First-principles data

trigonal Te [P3121], (0001) surface, 6.0 Å film
functional: PBE
E_vac − E_VBM: 5.30 eV
expt.: Te (P3121): ionisation energy = 4.9 eV (photoemission threshold)

InGaSe₂ [No. 8], free-standing 2D crystal, 2-layer
functional: LDA
E_vac − E_VBM: 5.55 eV

InAlCTe(112̄0) slab [No. 160], t_film = 5.8 Å
functional: PBEsol
E_vac − E_VBM: 4.73 eV

PtSSe [No. 156], free-standing 2D crystal, 1L
functional: PBEsol
remark: doubtful
E_vac − E_VBM: 5.56 eV